DFT results

Compound	Space group	Theory	Result	experimental value
I1 Lu1 S1	Pmmn	r2SCAN+D4	static dielectric constant 8.8	-
P2 Si2 Ta1	R3m	r2SCAN meta-GGA	volume 19.2 Å³ per atom	-
potassium calcium fluoride	Cmcm	HSE06 hybrid DFT	calculated least direct gap 9.02 eV	KCaF3 (Pnma): band gap 10.86 eV
lead metagermanate	R-3	HSE06 hybrid DFT	calculated least direct gap 4.33 eV	-